Calculated properties

In2Al2AsSb3 (space group P1) was studied in RS-DDH, where its calculated largest gap near E_F equals 0.629 eV and its calculated energy of the lowest unoccupied state relative to the highest occupied state equals 0.629 eV.
GdCo2B2 (space group I4/mmm, #139) was studied in HISS, where its magnetization M equals 1.39 μ_B/atom. Measurements on it find a saturation moment per atom of 1.4 μB (single crystal).
Within optB88-vdW, the point defect Bi_Po in La4PoTe3 (space group Pm-3m, #221) (1 of 4 replaced) is found to have an average DOS within approximately ±0.4 eV of the Fermi level of 0.771 states/eV per atom.
Within SCAN+rVV10, Y3Al (111) (space group Pm-3m, #221) (10.9 Å thick) (remark: doubtful: it includes the strain energy of another functional's geometry) is found to have a surface energy γ of 1.17 J/m².
wurtzite ZnSe was studied in PBEsol, where its calculated largest gap near E_F equals 1.282 eV and its calculated energy of the lowest unoccupied state relative to the highest occupied state equals 1.282 eV. Experimentally, ZnSe (P63mc) has a band gap of 2.8 eV (wurtzite, 300 K, direct).
Co3PdNi6 (space group P2_1/m, #11) was studied in PBEsol (remark: without LO-TO splitting), where its top zone-centre optical mode equals 294 cm^-1.
Within WC, AgCu2Zn3 (110) (space group P4/mmm, #123) (8.0 Å thick) is found to have a surface energy γ of 1.68 J/m².
Within HISS, the (100) surface of GaAl2AsSb2 (space group I-4m2) (8.5 Å film) is found to have an electron affinity χ of 3.93 eV.
The point defect Fe_Ni in Ta3Ni (space group Pm-3n, #223) (1 of 8 replaced) was studied in optPBE-vdW, where its average DOS within approximately ±0.4 eV of the Fermi level equals 0.952 states/eV per atom.
K2PdS2 (100) (space group Pbam, #55) (10.2 Å thick) was studied in r2SCAN, where its electron affinity χ equals 3.53 eV.
U2Co2Al (100) (space group P4/mbm, #127) (10.5 Å thick) was studied in LDA, where its magnetization M equals 0.31 μ_B/atom.
Within r2SCAN, the point defect v_Mn (q = 0) in TiV2Mn (space group Immm, #71) (36 atoms/cell) is found to have an average DOS within approximately ±0.4 eV of the Fermi level of 1.020 states/eV per atom.
Within r2SCAN, the point defect Mo_Fe (site 1 of 3) in Fe2PtPd (space group P2/m, #10) (1 of 16 replaced) (remark: doubtful) is found to have an average DOS within approximately ±0.4 eV of the Fermi level of 0.597 states/eV per atom, a spin polarization near E_F of -41.93 %, a total spin moment m_s of the cell of 50.56 μ_B and a largest single-site spin moment (m_max) of 3.210 μ_B.
Within HSE06, the point defect V_Ni (q = 0) (next to 2 Au, 3 Bi, 3 In and 6 Ni) in Ni3AuInBi (space group P3m1, #156) (vs. pure elements, 36 atoms/cell) (remark: doubtful: it includes the strain energy of another functional's geometry) is found to have a formation energy E_f of -0.09 eV.
Within r²SCAN+SOC, Sc2RhGa8 (space group Cmmm, #65) is found to have an average DOS within approximately ±0.4 eV of the Fermi level of 0.303 states/eV per atom.
Within r2SCAN, U2RhC2 (001) (space group I4/mmm, #139) (6.2 Å thick) (remark: doubtful: the cell isn't fully relaxed) is found to have a work function Φ of 3.44 eV.